{"formula": "orthorhombic AlBN2", "sg": "Pmmn", "case": "under 6 GPa", "xc": "rev-vdW-DF2", "mean atomic volume [Å3/atom]": 8.7}